First-principles data

Stillinger-Weber (force field) predicts that CdHgTe2 (Pnma) has a volume of 42.4 Å³/atom.
r2SCAN meta-GGA gives Rh4Ni (I4/m) a volume of 13.1 Å³/atom.
r2SCAN meta-GGA predicts that Li2Mg4Ni2Ag (Cm, #8) has a volume of 16.0 Å³/atom.
vdW-DF2 gives Mg2PtSn (P4/mmm, #123) a volume of 21.6 Å³/atom.